HBr adsorbed on Si(100)-(2×1), with one Cl on each dimer atom, coverage 0.85 per nm², intact; RPA+rSE@PBEsol//r2SCAN+rVV10 (remark: not checked against measurements); adsorption energy (negative if bound): -0.17 eV
intermediate in the aqueous cleavage of the Si-O bond of Si(OH)2-O in the ring Si(OH)2O(Si(OH)2O)2 (a cluster model of strained SiO2) by F⁻, 3 further explicit waters, etchant at 1 mol/L, associative path; at this point: adduct; B3LYP-D4/C-PCM; Si–O distance to the leaving group: 1.674 Å; internuclear separation R(Si–F) of the new bond: 1.745 Å; ∠(new ligand–central atom–leaving group): 90 deg
gas-phase reaction PtCl2 → PtCl + Cl; PBE0-D3(BJ) (remark: not checked against measurements; spin-orbit coupling is treated only roughly); bond dissociation energy at 298 K (as an enthalpy): 350.8 kJ mol⁻¹; ΔrS(298 K, 1 bar): 136 J/(mol K)
gas-phase dissociative electron attachment e⁻ + SbH2(vinyl) → SbH(vinyl)⁻ + H; CCSD(T)//ωB97X-D3(BJ) (remark: not checked against measurements); thermochemical threshold at 0 K: 1.39 eV
near-interfacial C_i defect in the SiO₂-on-4H-SiC(11̄00) structure, 0.9 Å into the 4H-SiC from interface 1, bonded to 3 C at charge +2, bonded to 3 C + 1 Si at charge -4, Fermi level at the VBM of 4H-SiC, against graphite; r2SCAN (remark: one site in one model; includes a wider rearrangement of the stack; the defect moves or rebonds away from this site; not checked against measurements); formation energy for a defect charge of +1: 1.98 eV; formation energy for a defect charge of 0: 3.21 eV; formation energy for a defect charge of -1: 5.70 eV
gaseous SiH2(NMe2)⁻, singlet, anion of: (dimethylamido)dihydridosilicon; ωB97X-D3(BJ); E_ZPE: 2.612 eV
amorphous InGaZnO4 of low density (5.53 g/cm³), O atom (bonded to 2 Ga and 1 Zn; 2.84 Å from the defect) at interstitial H (charge -1; as H on metal; nearest metals Ga at 1.7 Å, Ga at 2.0 Å, Zn at 2.9 Å, Ga at 2.9 Å and Ga at 3.4 Å); HSE06 on r2SCAN geometries (remark: such values missed their lab check; a learned potential made the glass; usually not the lowest form at this charge; includes a lasting rearrangement of the glass); C_Q(¹⁷O): 6.01 MHz
gaseous SnCl(OH), name: chloro(hydroxo)tin; ωB97M-V without VV10//ωB97X-D3(BJ) (remark: not checked against measurements); average static electronic dipole polarizability: 8.82 Å³